InCl₃ adsorbed on hydroxylated bixbyite In₂O₃(111) with 3.4 × 10¹⁴ bridging OH per cm², adsorbed without dissociation, 0.56/nm²
functional: r²SCAN+rVV10
min. d(Cl–In), adsorbate Cl to surface In: 2.77 angstrom
min. d(In–O), adsorbate In to surface O: 2.18 angstrom
smallest H-acceptor separation among surface-donated O-H···Cl hydrogen bonds: 2.10 angstrom
largest adsorption-induced change in In-Cl bond length: 0.185 angstrom

pristine Cu(111), C atom (bonded to 2 H, N and C; one of 2 alike) of intact adsorbed ethylenediamine, adsorbed at an areal density of 1.14/nm²
functional: r²SCAN ΔSCF on r²SCAN+rVV10 geometries
remark: its lab check passed, but had no case like this; the hole is probably overscreened in this small cell
C 1s core-level binding energy relative to EF (calibrated against one experimental peak): 286.78 eV

Ta (space group Im3̄m, no. 229), diffusion of interstitial Mn
functional: PBEsol on r²SCAN geometries
remark: the same calculation in r2SCAN missed its lab check; a lower path may be missing
highest saddle-point energy relative to the substitutional solute: 3.28 eV

Al(CH₃)₃F(ads) → Al(CH₃)₂F(ads) + CH₃(ads) on γ-TiAl(110) with Al termination
functional: RPBE//rev-vdW-DF2
transition-state energy relative to the adsorbed reactant: 0.33 eV